We ran r2SCAN meta-GGA on ordered Sr$_{0.5}$Ca$_{1.5}$Zn(1 1 0) surface (P4/mmm) (10.5 Å slab) (remark: doubtful) and found that its N(E) within ~0.2 eV of E$_{F}$ is 0.936 states/eV per atom.
When the $\mathrm{V_{Pt}}^{×}$ defect (site 4 of 5) in WRhPt$_{14}$ intermetallic (P4/mmm) (32-atom host supercell) is calculated with HSE06 hybrid DFT, the N(E) within ~0.4 eV of E$_{F}$ is 0.802 states/eV per atom.
When a neutral Ag vacancy in AgBiSBr2 (Cmcm) (30-atom cell) is calculated with B3LYP, the highest spin moment of any atom is 0.086 μB.
We ran DFT-LDA on a two-dimensional crystal of BiInTe$_{3}$ (bismuth indium telluride) (P2$_{1}$/m) (thickness of 2 layers) and found that its E$_{vac}$ − E$_{CBM}$ is 4.95 eV.
We ran BLYP on CaMgSe$_{2}$ (calcium magnesium selenide) (Amm2) (remark: doubtful: it includes the strain energy of another functional's geometry) and found that its mixing energy relative to MgSe and CaSe in the P63mc structure is 57.77 meV atom⁻¹.
We ran PBEsol+DMFT on Sr3TiRuO7 (I4mm) and found that its largest persistent d-electron local moment in the paramagnet is 1.018 μB and its largest instantaneous d-shell magnetic moment is 1.787 μB.
We ran MVS on the (1 1 0) facet of Sr$_{2}$PdAg intermetallic (P4/mmm) (5.3 Å slab) (remark: doubtful) and found that its N(E) within ~0.2 eV of E$_{F}$ is 0.484 states/eV per atom.
When the $\mathrm{V_{O}}^{×}$ defect in HfPt$_{2}$O$_{6}$ (hafnium platinum oxide) (P$\bar{3}$1m) (27-atom cell, chemical potentials of the pure elements) is calculated with r2SCAN+D3(BJ), the defect formation enthalpy ΔH$_{f}$ is 2.87 eV.
We ran HSE06 hybrid DFT on Mg$_{3}$IrAu$_{2}$ intermetallic (P4/mmm) (remark: doubtful: it includes the strain energy of another functional's geometry) and found that its formation energy from the elements is -0.53 eV atom⁻¹.
When the $\mathrm{F_{O}}$ defect (2-fold site) in PdHgRh$_{2}$O$_{6}$ (palladium mercury rhodium oxide) (Cmmm) (substituted fraction x = 1/18) is calculated with r2SCAN+D3(BJ), the N(E) within ~0.4 eV of E$_{F}$ is 0.578 states/eV per atom.
When S substituting for O in NbO (Pm-3m) (1 in 12) is calculated with HSE06 hybrid DFT, the substitutional energy is 4.16 eV.
We ran DFT (PBEsol) on the (1 0 0) facet of NiAl$_{2}$ intermetallic (C2/m) (12.8 Å slab) and found that its work function Φ is 4.46 eV.
We ran DFT (PBEsol) on TaVW$_{4}$ intermetallic (P4/mmm) and found that its bulk modulus is 282 GPa.
When NiPS (P2$_{1}$/c) is calculated with r2SCAN meta-GGA, the formation energy from the elements is -0.43 eV atom⁻¹.
When silyl rubidium (P2$_{1}$/m) is calculated with PET-OMAD-S (machine-learned potential), the frequency of the lowest Γ-point optical mode (negative values denote imaginary frequencies) is 46.78 cm^-1.
When the $\mathrm{Mg_{Sc}}$ defect in Cs$_{2}$ScCl$_{5}$ (cesium scandium chloride) (P4/mmm) (substituted fraction x = 1/4) is calculated with HSE06 hybrid DFT, the calculated largest gap near E$_{F}$ is 4.817 eV, the calculated highest occupied to lowest unoccupied eigenvalue gap is 0.286 eV, the net spin magnetic moment per cell is 1 μB and the highest spin moment of any atom is 0.188 μB.
When a two-dimensional crystal of indium(II) telluride (R$\bar{3}$m) (thickness 1 layer) is calculated with HSE06+D3, the effective mass of electrons is 0.15 m₀.
We ran r2SCAN meta-GGA on a neutral Y interstitial in Y3PtAuAgIn3 (P3) (27-atom cell, from the pure elements) and found that its defect formation enthalpy ΔH$_{f}$ is 3.91 eV.
We ran HSE06 hybrid DFT on MgYNiCu intermetallic (F$\bar{4}$3m) and found that its N(E) within ~0.4 eV of E$_{F}$ is 0.548 states/eV per atom.
When a (101) film of VMo4Si3 (about 11 Å thick (on the ordered crystal's own axes)) is calculated with HSE06 hybrid DFT, the N(E) within ~0.2 eV of E$_{F}$ is 0.560 states/eV per atom.
We ran DFT (PBEsol) on the (0 1 0) facet of Pd$_{3}$NiZn$_{2}$ intermetallic (Cmmm) (6.3 Å slab) and found that its average nearest-neighbor distance ⟨d$_{NN}$⟩ is 2.548 Å, its vertical distance between the film's topmost and bottommost nuclei is 4.435 Å and its minimum interatomic distance is 2.527 Å.
When Ga substituting for In (site 2 of 2) in In3AlSb4 (I-42m) (1 in 12) is calculated with DFT-LDA, the calculated highest occupied to lowest unoccupied eigenvalue gap is 0.000 eV.
When the $\mathrm{Cr_{Al}}$ defect in chalcopyrite silver aluminum ditelluride (substituted fraction x = 1/10) is calculated with r2SCAN meta-GGA, the net spin magnetic moment per cell is 3 μB and the highest spin moment of any atom is 3.534 μB.
When Ge5Si (P21/m) is calculated with r2SCAN+SOC, the formation energy from the elements is 0.01 eV atom⁻¹.
We ran PET-OMAD-S (machine-learned potential) on the $\mathrm{Pb_{Ga}}$ defect (site 1 of 3) in La$_{2}$Pt$_{3}$InGa$_{4}$ intermetallic (C222) (substituted fraction x = 1/12) (remark: doubtful: it relaxed to a cell whose proportions differ from the given one's by over 8%) and found that its substitutional energy is 1.17 eV.
When Pt2Ag3 (P42/m) is calculated with r2SCAN meta-GGA, the formation energy from the elements is -0.01 eV atom⁻¹.
When Zn4Ga6AlIn5 (C2/m) is calculated with r2SCAN meta-GGA (remark: doubtful: the cell and its end members may not have kept one structure), the mixing energy relative to Zn$_{2}$Ga$_{3}$Al$_{3}$ and Zn$_{2}$Ga$_{3}$In$_{3}$ in the Immm structure is 26.94 meV atom⁻¹.
We ran DFT (PBEsol) on the (10$\bar{1}$0) facet of TiCoGe (titanium cobalt germanide) (P6$_{3}$mc) (3.4 Å slab) and found that its N(E) within ~0.2 eV of E$_{F}$ is 1.336 states/eV per atom, its spin polarisation in the vicinity of the Fermi level is -8.89 % and its highest spin moment of any atom is 0.884 μB.
When Fe13Co3 (P4/mmm) is calculated with r2SCAN meta-GGA, the N(E) within ~0.4 eV of E$_{F}$ is 0.551 states/eV per atom, the spin polarisation in the vicinity of the Fermi level is -48.62 % and the highest spin moment of any atom is 2.836 μB.
We ran HSE06 hybrid DFT on substitutional Lu on the La site (LuLa) in hexagonal La3ZnAlS7 (P6_3) (1 in 12) (remark: doubtful: the cell isn't fully relaxed) and found that its calculated largest gap near E$_{F}$ is 3.382 eV and its calculated highest occupied to lowest unoccupied eigenvalue gap is 3.382 eV.
We ran r2SCAN meta-GGA on the $\mathrm{v_{F}}^{×}$ defect in cubic perovskite potassium vanadium trifluoride (40-atom host supercell) (remark: not the ground state) and found that its average outward breathing displacement of the defect's nearest neighbours is -0.104 Å and its maximum host-atom displacement is 0.104 Å.
We ran DFT (PBEsol) on the (1 1 0) facet of FeNi$_{3}$P$_{2}$ (iron nickel phosphide) (C2/c) (13.5 Å slab) and found that its N(E) within ~0.2 eV of E$_{F}$ is 0.486 states/eV per atom.